Within detailed balance with unit sticking on optB88-vdW//rev-vdW-DF2, Al(Me-amd)(CH3)2 adsorbed on Al/Cu-terminated θ-CuAl2(101) (Me-amd: N,N'-dimethylacetamidinate) (remark: the same calculation in rev-vdW-DF2 missed its lab check on binding energies) is found to have a log10 of the desorption rate constant in s⁻¹ at 200 °C of 4.7, a log10 of the desorption rate constant in s⁻¹ at 300 °C of 7.2 and a log10 of the desorption rate constant in s⁻¹ at 400 °C of 9.0.